Calculated properties

formula, space group, case, method, remark, computed largest Eg near the Fermi energy [eV], computed HOMO-LUMO energy gap ΔEHL [eV], measured
tetragonal Pt4Ti4GeSi3, I-42m, "Pb incorporated on the Si sublattice (site 2 of 2), 1-in-6 replacement", PBEsol, -, 0.846, 0.846, -
triclinic MnLiPO5, P-1, "neutral missing Mn atom (site 2 of 2), calculated in a cell of 32 atoms", MS2, "doubtful: the moment doesn't fit the electron count, so bands are partly filled on this k-mesh", 0.887, 0.000, -
trigonal Zn2HgS2Te, P3m1, "Se incorporated on the S sublattice (site 2 of 4), doped with 6.25% selenium", r²SCANh+SOC, "doubtful: the cells may differ in a second way, such as a distortion that only some of them made, so their differences needn't come from the stated change", 0.305, 0.305, -
rhombohedral In2O3, -, -, LDA, -, 1.165, 1.165, "band gap 3.0 eV (corundum type, approximate)"